Computed values

BaMg3Te4 (space group Pm-3m, #221) was studied in WC (remark: doubtful: the cell and its end members may not have kept one structure), where its BaTe–MgTe mixing energy (Fm-3m endmembers as reference) equals 204.1 meV atom⁻¹.
Within r2SCAN, BaMgTe2 (space group P4/mmm, #123) (remark: doubtful: the cell and its end members may not have kept one structure) is found to have a BaTe–MgTe mixing energy (Fm-3m endmembers as reference) of 262.5 meV atom⁻¹.